Simulation summary

PBEsol predicts that tetragonal VCu$_2$NaS$_4$ (#111) (uniaxial strain ∥ [110]: -1.2%) has a strain energy per atom of 0.586 meV atom⁻¹ and a longitudinal stress in uniaxial tension (+) or compression (−) of -0.576 GPa.

PET-OMAD-S (machine-learned potential) gives tetragonal ZrBi$_2$Ag$_2$O$_4$Se$_2$ (#139) ((001) in-plane biaxial strain of +0.75%) a strain energy per atom of 1.414 meV atom⁻¹ and an average of the two in-plane principal stresses (tension taken as positive) of 1.856 GPa.

PBEsol predicts that tetragonal Sn$_2$Mn (#140) (uniaxial strain ∥ [001]: +1.6%) has a strain energy per atom of 2.526 meV atom⁻¹ and a longitudinal stress in uniaxial tension (+) or compression (−) of 2.636 GPa.

r2SCAN predicts that rhombohedral Ti$_2$YLiO$_6$ (#146) (uniaxial strain ∥ [11$\bar{2}$0]: -0.5%) has a strain energy per atom of 0.197 meV atom⁻¹ and a longitudinal stress in uniaxial tension (+) or compression (−) of -0.968 GPa.

PBEsol gives tetragonal Fe$_3$YBa$_2$O$_8$ (#123) (-2.25% biaxial strain parallel to (100), zero out-of-plane strain) (remark: doubtful) a strain energy per atom of 13.75 meV atom⁻¹ and an average of the two in-plane principal stresses (tension taken as positive) of -7.841 GPa.

rigid-ion Morse (force field) predicts that CaIrO3-type MgGeO$_3$ ((001) in-plane biaxial strain of +0.5%) has a strain energy per atom of 0.611 meV atom⁻¹ and an average of the two in-plane principal stresses (tension taken as positive) of 2.032 GPa.

PBEsol gives ScGa2AlN4 (Pm) (+4.5% shear strain between [100] and [010]) a strain energy per atom of 5.721 meV atom⁻¹ and a σ$_{shear}$ of 3.429 GPa.

SevenNet-l3i5 (machine-learned potential) predicts that orthorhombic Au$_2$U (#65) (+3% biaxial strain parallel to (001), zero out-of-plane strain) has a strain energy per atom of 31.29 meV atom⁻¹ and an average of the two in-plane principal stresses (tension taken as positive) of 7.253 GPa.

PET-OMat-S (machine-learned potential) predicts that hexagonal Sc$_3$P$_2$Bi (#194) (uniaxial strain ∥ [0001]: -1.5%) has a strain energy per atom of 2.138 meV atom⁻¹ and a longitudinal stress in uniaxial tension (+) or compression (−) of -2.077 GPa.

PET-MAD-S 1.6 (machine-learned potential) predicts that orthorhombic Zn$_2$La (#74) ((010) in-plane biaxial strain of -0.75%) has a strain energy per atom of 0.591 meV atom⁻¹ and an average of the two in-plane principal stresses (tension taken as positive) of -0.571 GPa.

PET-OMAD-S (machine-learned potential) predicts that monoclinic Ga$_5$InP$_2$As$_4$ (#6) (+2.4% biaxial strain parallel to (001), zero out-of-plane strain) has a strain energy per atom of 12.58 meV atom⁻¹ and an average of the two in-plane principal stresses (tension taken as positive) of 3.476 GPa.

MACE-MPA-0 (machine-learned potential) gives Li6PO5I (F-43m) (+3% biaxial strain in the (001) plane) a strain energy per atom of 7.532 meV atom⁻¹ and an average of the two in-plane principal stresses (tension taken as positive) of 3.196 GPa.

r2SCAN predicts that rhombohedral AlBiO$_3$ (uniaxial ε_[11$\bar{2}$0] = +2.4%, ε$_⊥$ = 0) has a strain energy per atom of 5.620 meV atom⁻¹ and a longitudinal stress in uniaxial tension (+) or compression (−) of 7.097 GPa.

PET-MAD-S 1.6 (machine-learned potential) predicts that rhombohedral Sn$_4$CuPd$_2$ (#166) ((11$\bar{2}$0) in-plane biaxial strain of +1%) has a strain energy per atom of 1.135 meV atom⁻¹ and an average of the two in-plane principal stresses (tension taken as positive) of 0.856 GPa.

LAK gives orthorhombic Ag$_2$GeSTe$_2$ (#36) (uniaxial strain ∥ [100]: +1.6%) a strain energy per atom of 0.665 meV atom⁻¹ and a longitudinal stress in uniaxial tension (+) or compression (−) of 0.445 GPa.

GFN1-xTB (tight binding) gives rhombohedral Al$_4$GaPAs$_4$ (#160) ([1$\bar{1}$00], [11$\bar{2}$0] shear strain component = +2.25%) a strain energy per atom of 1.183 meV atom⁻¹ and a σ$_{shear}$ of 0.764 GPa.

PBEsol predicts that rhombohedral BiScS$_3$ (#161) ((0001) in-plane biaxial strain of -1%) has a strain energy per atom of 1.587 meV atom⁻¹ and an average of the two in-plane principal stresses (tension taken as positive) of -1.052 GPa.

GFN1-xTB (tight binding) predicts that tetragonal SnPb$_4$Se$_3$Te$_2$ (#107) ((001) in-plane biaxial strain of +2%) has a strain energy per atom of 18.74 meV atom⁻¹ and an average of the two in-plane principal stresses (tension taken as positive) of 5.292 GPa.

MACE-MPA-0+D3(BJ) (machine-learned potential) gives W3S2Se2Te2 (P3m1) (-3% biaxial strain in the (0001) plane) a strain energy per atom of 23.68 meV atom⁻¹ and an average of the two in-plane principal stresses (tension taken as positive) of -6.346 GPa.

SevenNet-0 (machine-learned potential) predicts that rhombohedral Y$_3$C$_2$ (#166) ((11$\bar{2}$0) in-plane biaxial strain of +1.6%) has a strain energy per atom of 4.141 meV atom⁻¹ and an average of the two in-plane principal stresses (tension taken as positive) of 1.938 GPa.

r2SCAN+D3(BJ) gives rhombohedral Sb$_8$Se$_9$ (#166) (+2% biaxial strain parallel to (0001), zero out-of-plane strain) a strain energy per atom of 7.515 meV atom⁻¹ and an average of the two in-plane principal stresses (tension taken as positive) of 2.118 GPa.

SevenNet-0 (machine-learned potential) predicts that monoclinic GaIn$_3$PAs$_3$ (#8) ((001) in-plane biaxial strain of +1%) has a strain energy per atom of 1.302 meV atom⁻¹ and an average of the two in-plane principal stresses (tension taken as positive) of 0.754 GPa.

SevenNet-l3i5 (machine-learned potential) predicts that In3Al3P2As4 (P3m1) (+1.5% biaxial strain in the (0001) plane, other dimensions held) has a strain energy per atom of 4.857 meV atom⁻¹ and an average of the two in-plane principal stresses (tension taken as positive) of 1.979 GPa.

SOGGA predicts that BaAg2SiSe2Te2 (Fmm2) (+2% uniaxial strain along [001]) has a strain energy per atom of 0.747 meV atom⁻¹ and a longitudinal stress in uniaxial tension (+) or compression (−) of 0.458 GPa.